DFT results

Q: What does r2SCAN give for Cs₂KYBr₆ (space group Fm3̄m) ((001) plane strained biaxially by +3.6%, remaining dimensions unchanged) (remark: doubtful: the result may have an error that comes from the set-up or the analysis)?
A: The conduction-band effective mass is 0.88 mₑ.